GGA-PBEsol run on CdHg3Zn2Te6 (No. 6), Cl_Te (site 3 of 6), 1-in-12 replacement finished: calculated occupied-unoccupied gap = 0.000 eV
HSE run on NbAsO5 (No. 85), Ge_Nb, 1-in-8 replacement finished: calculated occupied-unoccupied gap = 2.887 eV, net μ_spin per cell = 1 μB, largest atomic spin magnetic moment = 0.758 μB